Computed values

Q: What does HSE06 (partly with r2SCAN force constants) + T-matrix and Boltzmann transport give for C incorporated on the Te sublattice (CTe) in zinc telluride (1×10²⁰ cm⁻³ of defects in the -2 charge state, neglecting phonon-carrier scattering) (remark: the same calculation in r2SCAN missed its lab check on dopants that give free carriers; the defect's scattering is probably a little low)?
A: The mean phonon-defect scattering rate τ⁻¹ at 0.5 THz from the force-constant perturbation VK alone is 0.11 ns⁻¹, the mean phonon-defect scattering rate τ⁻¹ at 1 THz from the force-constant perturbation VK alone is 2.5 ns⁻¹, the mean phonon-defect scattering rate τ⁻¹ at 1.5 THz from the force-constant perturbation VK alone is 38 ns⁻¹ and the mean phonon-defect scattering rate τ⁻¹ at 2 THz from the force-constant perturbation VK alone is 95 ns⁻¹.

Q: What does HSE06 (partly with r2SCAN force constants) + T-matrix and Boltzmann transport give for Mg incorporated on the In sublattice (MgIn) in indium gallium zinc oxide [R3m] (ordered model, q = +1, n_def = 1×10²⁰ cm⁻³, without phonon-carrier scattering) (remark: the same calculation in r2SCAN missed its lab check on dopants that give free carriers; the defect's scattering is probably a little low; the real, disordered material conducts heat much less well)?
A: The mean phonon-defect scattering rate τ⁻¹ at 0.5 THz from the force-constant perturbation VK alone is 0.045 ns⁻¹, the mean phonon-defect scattering rate τ⁻¹ at 1 THz from the force-constant perturbation VK alone is 0.79 ns⁻¹ and the mean phonon-defect scattering rate τ⁻¹ at 2 THz from the force-constant perturbation VK alone is 14 ns⁻¹.

Task: estimate the PBEsol (partly with r2SCAN force constants) + T-matrix and Boltzmann transport result for the N interstitial (Nᵢ) in 4H-silicon carbide (4H host, 1×10²⁰ defects per cm³ in charge state -1, scattering by free electrons and holes omitted) (remark: the same calculation in r2SCAN missed its lab check on dopants that give free carriers; the defect's scattering is probably a little low; from a small supercell, whose images affect the defect strongly).
Answer: mean phonon-defect scattering rate τ⁻¹ at 2 THz from the force-constant perturbation VK alone 1.4 ns⁻¹, mean phonon-defect scattering rate τ⁻¹ at 3 THz from the force-constant perturbation VK alone 14 ns⁻¹, mean phonon-defect scattering rate τ⁻¹ at 4 THz from the force-constant perturbation VK alone 160 ns⁻¹, mean phonon-defect scattering rate τ⁻¹ at 6 THz from the force-constant perturbation VK alone 58 ns⁻¹, mean phonon-defect scattering rate τ⁻¹ at 8 THz from the force-constant perturbation VK alone 81 ns⁻¹ and mean phonon-defect scattering rate τ⁻¹ at 12 THz from the force-constant perturbation VK alone 90 ns⁻¹

Q: What does HSE06 (partly with r2SCAN force constants) + T-matrix and Boltzmann transport give for Ni on Ga's site in beta-Ga2O3 [C2/m] (octahedral Ga site, charge +1, no free-carrier scattering, 1e20 defects/cm³) (remark: the same calculation in r2SCAN missed its lab check on dopants that give free carriers; the defect's scattering is probably a little low; the change in the bonds probably reaches beyond the atoms calculated; the longest shear waves are probably too slow)?
A: The mean phonon-defect scattering rate τ⁻¹ at 1 THz from the force-constant perturbation VK alone is 0.11 ns⁻¹.